Simulation summary

GaRh5Mg2B2 [P4/mbm], positive charge carriers (holes) by r²SCAN with spin–orbit coupling (remark: The undoped crystal's own electrons and holes change the coefficient by 10 μV/K or more up to 10²¹ per cm³ at 300 K, up to 10²¹ at 600 K and up to 10²¹ at 900 K, and the second set's often at heavier doping and lower temperature too. Those values hang on the overlap, and on giving electrons and holes the same relaxation time. r2SCAN can close a real gap) → Seebeck coefficient at 300 K (doping 1e+21 per cm³) 9 μV/K
SrCuSbTe3 [P21/m], holes by r²SCAN with spin–orbit coupling (remark: The undoped crystal's own electrons and holes change the coefficient by 10 μV/K or more up to 10¹⁹ per cm³ at 600 K and up to 10²⁰ at 900 K, and the second set's often at heavier doping and lower temperature too. Those values, of which some even have their sign reversed, hang on the gap, and on giving electrons and holes the same relaxation time. r2SCAN usually makes a gap too narrow. HSE06 gives these bands a gap of 0.89 eV) → Seebeck coefficient at 300 K (doping 1e+21 per cm³) 5 μV/K
AuLaSb2 [P4/nmm], mobile electrons by HSE06 with spin–orbit coupling → Seebeck coefficient at 300 K (doping 1e+18 per cm³) -12 μV/K, Seebeck coefficient at 300 K (doping 1e+19 per cm³) -12 μV/K, Seebeck coefficient at 300 K (doping 1e+20 per cm³) -10 μV/K
Na2S2O8 [P-1], positive charge carriers (holes) by HSE06 with spin–orbit coupling (remark: The holes are so heavy that they may hop rather than move in bands, which the calculation assumes) → Seebeck coefficient at 300 K (doping 1e+18 per cm³) 785 μV/K, Seebeck coefficient at 300 K (doping 1e+19 per cm³) 587 μV/K, Seebeck coefficient at 300 K (doping 1e+20 per cm³) 388 μV/K, Seebeck coefficient at 300 K (doping 1e+21 per cm³) 191 μV/K
PtTaTe5 [Cmcm], mobile electrons by r²SCAN with spin–orbit coupling (remark: The undoped crystal's own electrons and holes change the coefficient by 10 μV/K or more up to 10²⁰ per cm³ at 300 K, up to 10²⁰ at 600 K and up to 10²¹ at 900 K, and the second set's often at heavier doping and lower temperature too. Those values, of which some even have their sign reversed, hang on the overlap, and on giving electrons and holes the same relaxation time. r2SCAN can close a real gap) → Seebeck coefficient at 300 K (doping 1e+18 per cm³) 3 μV/K, Seebeck coefficient at 300 K (doping 1e+19 per cm³) 3 μV/K, Seebeck coefficient at 300 K (doping 1e+20 per cm³) 3 μV/K
SnGeTe2 [Pnma], electrons by r²SCAN with spin–orbit coupling (remark: The undoped crystal's own electrons and holes change the coefficient by 10 μV/K or more up to 10¹⁸ per cm³ at 300 K, up to 10¹⁹ at 600 K and up to 10²⁰ at 900 K, and the second set's often at heavier doping and lower temperature too. Those values hang on the gap, and on giving electrons and holes the same relaxation time. r2SCAN usually makes a gap too narrow. HSE06 gives these bands a gap of 0.47 eV) → Seebeck coefficient at 300 K (doping 1e+18 per cm³) -427 μV/K, Seebeck coefficient at 300 K (doping 1e+19 per cm³) -264 μV/K, Seebeck coefficient at 300 K (doping 1e+20 per cm³) -98 μV/K, Seebeck coefficient at 300 K (doping 1e+21 per cm³) -35 μV/K
SnHgAg2Se2S2 [Fmm2], mobile electrons by HSE06 with spin–orbit coupling → Seebeck coefficient at 300 K (doping 1e+20 per cm³) -22 μV/K
Zn4CdS5 [P3m1], positive charge carriers (holes) by r²SCAN with spin–orbit coupling → Seebeck coefficient at 300 K (doping 1e+18 per cm³) 512 μV/K, Seebeck coefficient at 300 K (doping 1e+19 per cm³) 318 μV/K, Seebeck coefficient at 300 K (doping 1e+20 per cm³) 136 μV/K, Seebeck coefficient at 300 K (doping 1e+21 per cm³) 34 μV/K
orthorhombic antiperovskite Sr3SiO, positive charge carriers (holes) by HSE06 with spin–orbit coupling → Seebeck coefficient at 300 K (doping 1e+21 per cm³) 25 μV/K
Ca4SiN4 [P2_1/c], mobile electrons by HSE06 with spin–orbit coupling → Seebeck coefficient at 300 K (doping 1e+21 per cm³) -18 μV/K
Pd2Y3Si3 [Cmcm], positive charge carriers (holes) by HSE06 with spin–orbit coupling → Seebeck coefficient at 300 K (doping 1e+20 per cm³) 2 μV/K, Seebeck coefficient at 300 K (doping 1e+21 per cm³) 2 μV/K
ScBiS3 [R3c], positive charge carriers (holes) by HSE06 with spin–orbit coupling → Seebeck coefficient at 300 K (doping 1e+18 per cm³) 598 μV/K, Seebeck coefficient at 300 K (doping 1e+19 per cm³) 400 μV/K, Seebeck coefficient at 300 K (doping 1e+20 per cm³) 209 μV/K, Seebeck coefficient at 300 K (doping 1e+21 per cm³) 53 μV/K
smirnite (Bi2O5Te), mobile electrons by HSE06 with spin–orbit coupling → Seebeck coefficient at 300 K (doping 1e+21 per cm³) -6 μV/K
InTeSe3 [P2_1/m], positive charge carriers (holes) by HSE06 with spin–orbit coupling → Seebeck coefficient at 300 K (doping 1e+20 per cm³) 3 μV/K
WBi2O6 [Aea2], positive charge carriers (holes) by HSE06 with spin–orbit coupling → Seebeck coefficient at 300 K (doping 1e+18 per cm³) 735 μV/K
La6CrO12 [R-3], holes by HSE06 with spin–orbit coupling (remark: The holes are so heavy that they may hop rather than move in bands, which the calculation assumes) → Seebeck coefficient at 300 K (doping 1e+18 per cm³) 770 μV/K, Seebeck coefficient at 300 K (doping 1e+19 per cm³) 572 μV/K, Seebeck coefficient at 300 K (doping 1e+20 per cm³) 374 μV/K, Seebeck coefficient at 300 K (doping 1e+21 per cm³) 178 μV/K
AuCuTeSe3 [P2_1/m], positive charge carriers (holes) by HSE06 with spin–orbit coupling → Seebeck coefficient at 300 K (doping 1e+21 per cm³) 45 μV/K
Fe4TiSi3 [P4/mmm], positive charge carriers (holes) by HSE06 with spin–orbit coupling → Seebeck coefficient at 300 K (doping 1e+21 per cm³) 39 μV/K
AuYBa2O6 [Fm-3m], positive charge carriers (holes) by HSE06 with spin–orbit coupling → Seebeck coefficient at 300 K (doping 1e+18 per cm³) 731 μV/K, Seebeck coefficient at 300 K (doping 1e+19 per cm³) 533 μV/K, Seebeck coefficient at 300 K (doping 1e+20 per cm³) 336 μV/K, Seebeck coefficient at 300 K (doping 1e+21 per cm³) 153 μV/K
half-Heusler TiPtSn [F-43m], holes by HSE06 with spin–orbit coupling → Seebeck coefficient at 300 K (doping 1e+18 per cm³) 617 μV/K, Seebeck coefficient at 300 K (doping 1e+19 per cm³) 419 μV/K, Seebeck coefficient at 300 K (doping 1e+20 per cm³) 228 μV/K, Seebeck coefficient at 300 K (doping 1e+21 per cm³) 78 μV/K
ZrAs2 [Pnma], positive charge carriers (holes) by r²SCAN with spin–orbit coupling (remark: The undoped crystal's own electrons and holes change the coefficient by 10 μV/K or more up to 10²⁰ per cm³ at 300 K, up to 10²¹ at 600 K and up to 10²¹ at 900 K, and the second set's often at heavier doping and lower temperature too. Those values, of which some even have their sign reversed, hang on the overlap, and on giving electrons and holes the same relaxation time. r2SCAN can close a real gap. HSE06 gives these bands no gap) → Seebeck coefficient at 300 K (doping 1e+19 per cm³) -12 μV/K
As2Se2S [R-3m], electrons by HSE06 with spin–orbit coupling → Seebeck coefficient at 300 K (doping 1e+21 per cm³) -37 μV/K
SiC2N4 [Pn-3m], mobile electrons by HSE06 with spin–orbit coupling → Seebeck coefficient at 300 K (doping 1e+18 per cm³) -672 μV/K, Seebeck coefficient at 300 K (doping 1e+19 per cm³) -476 μV/K, Seebeck coefficient at 300 K (doping 1e+20 per cm³) -295 μV/K, Seebeck coefficient at 300 K (doping 1e+21 per cm³) -130 μV/K
57R-SiC [R3m], mobile electrons by r²SCAN with spin–orbit coupling → Seebeck coefficient at 300 K (doping 1e+18 per cm³) -450 μV/K, Seebeck coefficient at 300 K (doping 1e+19 per cm³) -252 μV/K, Seebeck coefficient at 300 K (doping 1e+20 per cm³) -77 μV/K, Seebeck coefficient at 300 K (doping 1e+21 per cm³) -41 μV/K